When the reaction chd* → cyclo[CH2CHCHCHCHCH]* + H* on Mo(110) precovered with 3.6 PF3 per nm² (1.12 nm² cell, chd: 1,3-cyclohexadiene) is calculated with rev-vdW-DF2 (remark: this method missed its lab check on clean surfaces' barriers; any barrier to entering the layer is left out), the energy of the transition state relative to the gas-phase reactant is -2.49 eV. We ran optB88-vdW//rev-vdW-DF2 on the reaction chd* → cyclo[CH2CHCHCHCHCH]* + H* on Rh(111) precovered with 1.9 (Cp) per nm² (1.57 nm² cell, chd: 1,3-cyclohexadiene) (remark: the same calculation in rev-vdW-DF2 missed its lab check on clean surfaces' barriers; any barrier to entering the layer is left out) and found that its energy of the transition state relative to the gas-phase reactant is -1.66 eV. When the reaction RuCp2* → Ru(Cp)* + (Cp)* on Ru(0001) precovered with 7.5 CO per nm² (surface cell area 1.59 nm²) is calculated with optB88-vdW//rev-vdW-DF2 (remark: the same calculation in rev-vdW-DF2 missed its lab check on clean surfaces' barriers; any barrier to entering the layer is left out; DFT didn't follow the whole path), the energy of the transition state relative to the gas-phase reactant is -0.26 eV.